Simulation summary

| Formula | Case | Method | Remark | Result |
|---|---|---|---|---|
| zinc blende ZnO with La on 12.5% of the cation sites and compensating vacancies on 6.25% of the cation sites | stress-free, one quasi-random Zn39La6O48 cell | DFT (LDA) | not checked against measurements | a-axis lattice parameter 4.546 Å |
| Lu/F co-substituted rutile TiO2 (1 Ti-site Lu and 1 O-site F per 16 f.u.) | energetically most favorable arrangement found, stress-free monoclinic cell (Cm), referred to ideal rutile axes with a ≤ b | r2SCAN+rVV10 | not checked against measurements; the rutile cell can't hold a distortion that may lower it | cell length a 4.611 Å; unit-cell edge length b 4.611 Å; cell parameter along the c axis 2.978 Å; volume per formula unit 31.66 Å3; largest absolute difference between a cell angle and 90° 0.2 degrees |
| perovskite SrZrO3 with 1 La for Sr and 1 Li for Sr in 8 formula units | lowest arrangement found, stress-free, space group Pm, pseudocubic axes a ≤ b ≤ c | DFT-PBEsol | not checked against measurements | cell length a 4.069 Å; unit-cell edge length b 4.076 Å; cell parameter along the c axis 4.081 Å; volume per formula unit 67.66 Å3; ⟨B–X–B⟩ angle (B = octahedral cation, X = bridging anion) 152.9 degrees; largest absolute difference between a cell angle and 90° 0.9 degrees |
| polar orthorhombic (Pca21) ZrO2 with Sr on 6.25% of the cation sites and Ta on 12.5% of the cation sites | stress-free, one quasi-random Zr26Ta4Sr2O64 cell | r2SCAN+rVV10 | not checked against measurements | a-axis lattice parameter 5.281 Å; cell parameter b 5.069 Å; unit-cell edge c 5.121 Å |
| cubic rocksalt (B1) AlN with lithium and silicon substituting 2.08% and 4.17% of the cations, respectively | zero stress, one Al45Si2LiN48 special quasirandom structure (SQS) | DFT-PBEsol | not checked against measurements | a-axis lattice parameter 4.041 Å |
| anatase-type TiO2 with 4 substitutional Sb and 1 vacancy, all on the Ti sublattice, per 12-formula-unit cell | space group P1, fully optimized lattice, most stable atomic arrangement found, axes referred to ideal anatase with a ≤ b | DFT (LDA) | not checked against measurements | cell length a 3.817 Å; unit-cell edge length b 3.832 Å; cell parameter along the c axis 9.584 Å; volume per formula unit 35.04 Å3; largest absolute difference between a cell angle and 90° 0.4 degrees |
| W/N co-substituted rutile TiO2 (1 Ti-site W and 2 O-site N per 16 f.u.) | most stable configuration found, relaxed to zero stress, Fmm2, undistorted rutile cell axes a ≤ b | r2SCAN+rVV10 | not checked against measurements | cell length a 4.600 Å; unit-cell edge length b 4.600 Å; cell parameter along the c axis 2.960 Å; volume per formula unit 31.32 Å3; largest absolute difference between a cell angle and 90° 0.2 degrees |
| layered hexagonal AlN co-doped with 8.33 cat% Ca and 8.33 cat% Hf, held flat | epitaxially strained to the (0001) plane of the wurtzite phase at +1% biaxial strain, single Al40Ca4Hf4N48 SQS | DFT-PBEsol | not checked against measurements | a-axis lattice parameter 3.243 Å; unit-cell edge c 4.474 Å |